Calculated properties

Task: estimate the ωB97M-V/SMD//B3LYP-D4 with no outer waters result for aqueous-phase [Ce(SO4)2(H2O)6]− (tricapped trigonal prismatic, doublet, ligand bound by 3 sulfuryl O; ligand, in any protonation state: sulfate).
Answer: intrinsic atomic orbital partial charge on cerium 1.35 e, IAO ligand charge q(SO4), mean per ligand -1.53 e, mean IAO charge of the aqua ligands 0.12 e, max q_IAO(H) 0.426 e and Ce atomic spin density 1.01

Q: What does ωB97M-V/SMD//B3LYP-D4 with no outer waters give for aqueous [CeCl2(OH)(H2O)5] (dodecahedral, doublet)?
A: The intrinsic atomic orbital partial charge on cerium is 1.24 e, the IAO atomic charge averaged over the Cl ligands is -0.68 e, the mean IAO charge of the aqua ligands is 0.13 e, the net IAO charge on coordinated hydroxide is -0.52 e, the max q_IAO(H) is 0.425 e and the Ce atomic spin density is 1.01.

Q: What does ωB97M-V/SMD//B3LYP-D4 with no outer waters give for the [CeCl(OH)(H2O)6]⁺ cation in water (dodecahedral, doublet)?
A: The intrinsic atomic orbital partial charge on cerium is 1.35 e, the IAO charge on the Cl ligand is -0.69 e, the mean IAO charge of the aqua ligands is 0.14 e, the net IAO charge on coordinated hydroxide is -0.50 e, the max q_IAO(H) is 0.428 e and the Ce atomic spin density is 1.01.